First-principles data

Formula & Symmetry & Method & Result \\
\hline
CaLaMnNbO₆ & Pc, monoclinic & r2SCAN+U & 5d orbital population per La atom (occupied states) 1.2; occupied La 5d band center relative to the valence band maximum -4.04 eV; 4f orbital population per La atom (occupied states) 0.2; occupied La 4f band center relative to the valence band maximum -3.01 eV; 3d orbital population per Mn atom (occupied states) 5.2; occupied Mn 3d band center relative to the valence band maximum -2.40 eV \\
Ba₃Mn₂HfO₉ & P6₃/mmc, hexagonal & r2SCAN+U & distance to the convex hull 3 meV per atom; mass density 7.04 g cm⁻³; DFT+SOC formation energy -2.954 eV/atom \\